1. FeCo3Ge (Cmcm), at 2 GPa: DFT (PBEsol) cell volume per atom 11.0 A^3/atom
2. trigonal Hf6 Pt1 Sn1 (P-3, No. 147), +4.5% biaxial strain in the (0001) plane: TM near-Fermi-level density of states (DOS, window half-width ≈ 0.4 eV) 0.898 states/eV per atom
3. trigonal C4 Mo1 Si1 Ti2 (P3m1, No. 156), -2% biaxial strain in the (0001) plane: r2SCAN meta-GGA lattice strain perpendicular to the (0001) planes 1.562 %
4. tetragonal As2 Ca1 Co2 (I4/mmm, No. 139), on the lattice of YCo2As2: HSE03 calculated E<sub>g</sub> 0.00 eV
5. cubic Mg1 Pt2 (Fd-3m, No. 227), on the lattice of MgNi2: HSE06 hybrid DFT calculated E<sub>g</sub> 0.00 eV
6. NiCu5 (Cmmm), at 2.5 GPa: HSE06 hybrid DFT near-Fermi-level density of states (DOS, window half-width ≈ 0.2 eV) 0.239 states/eV per atom
7. P2-NaCoO<sub>2</sub> (P6<sub>3</sub>/mmc, No. 194), +3% shear strain between [1-100] and [0001]: PET-OMAD-S+D3(BJ) (machine-learned potential) strain energy per atom 1.726 meV atom⁻¹, shear stress σ<sub>s</sub> 2.030 GPa
8. rhombohedral C1 O1 Se1 (R3m, No. 160): GLLB-SC harmonic average of the effective mass of holes over crystal directions 2.941 m_0
9. tetragonal As1 Bi1 Ga2 (I-42d, No. 122): BEEF-vdW (remark: doubtful: it includes the strain energy of another functional's geometry) formation enthalpy -0.12 eV per atom
10. tetragonal Au1 Pb1 Zn2 (P4/mmm, No. 123): PBEsol+D3(BJ) cell volume per atom 18.3 A^3/atom
11. trigonal Bi2 O6 U1 (P-3m1, No. 164), +2% biaxial strain in the (0001) plane: r2SCAN meta-GGA lattice constant a 3.979 Å, unit-cell edge length c 9.295 Å, crystallographic density D<sub>x</sub> 9.797 g/cc, average nearest-neighbor distance ⟨d<sub>NN</sub>⟩ 2.196 Å, min. U–1NN distance 1.969 Å, longest U bond length in the first coordination shell 1.969 Å
12. tetragonal Ir3 Mo1 (I4/mmm, No. 139): r2SCAN meta-GGA formation enthalpy -0.25 eV per atom
13. orthorhombic Ag2 Ga1 Ni3 (Cmmm, No. 65): DFT (PBEsol) cell volume per atom 12.9 A^3/atom
14. triclinic Ni1 Pd1 Pt2 Zr4 (P1, No. 1): r2SCAN meta-GGA calculated E<sub>g</sub> 0.00 eV
15. cubic Li1 Mg2 Ni1 (Fm-3m, No. 225): SCAN formation enthalpy -0.11 eV per atom
16. orthorhombic Au1 Ge1 Rh1 S4 (Imma, No. 74): r2SCAN meta-GGA crystallographic density D<sub>x</sub> 6.405 g/cc, average nearest-neighbor distance ⟨d<sub>NN</sub>⟩ 2.383 Å, lattice constant a 7.184 Å, length of lattice vector b 7.232 Å, unit-cell edge length c 9.996 Å, avg. NN distance at the Au site (4 neighbors) 2.428 Å
17. rhombohedral Fe9 La1 Y2 (R-3m, No. 166): r2SCAN meta-GGA calculated E<sub>g</sub> 0.00 eV
18. CuAu2Sn4 (R-3m): r2SCAN meta-GGA near-Fermi-level density of states (DOS, window half-width ≈ 0.2 eV) 0.389 states/eV per atom
19. rhombohedral Al2 Ga3 In2 Sb7 (R3m, No. 160): optB88-vdW (remark: doubtful: it includes the strain energy of another functional's geometry) formation enthalpy -0.15 eV per atom
20. monoclinic Ag1 Ga2 I1 S3 (Cm, No. 8): DFT (PBEsol) cell volume per atom 24.1 A^3/atom
21. tetragonal Br1 C1 N1 (I4mm, No. 107): rVV10 elastic constant C<sub>11</sub> 6.06 GPa, elastic constant C<sub>12</sub> 8.13 GPa, elastic constant C<sub>13</sub> 1.33 GPa, elastic constant C<sub>33</sub> 87.32 GPa, elastic constant C<sub>44</sub> -1.66 GPa
22. trigonal Ga3 N2 P2 Sb1 (P3m1, No. 156): r2SCAN meta-GGA near-Fermi-level density of states (DOS, window half-width ≈ 0.2 eV) 0.199 states/eV per atom
23. orthorhombic O7 Sr2 Ta2 (Cmc2<sub>1</sub>, No. 36), +0.75% uniaxial strain along [010]: DFT (PBEsol) (remark: doubtful) harmonic average of the effective mass of holes over crystal directions 1.796 m_0
24. trigonal As1 Ca1 O6 P1 (P312, No. 149): DFT (PBEsol) electron effective mass m* 0.58 m_0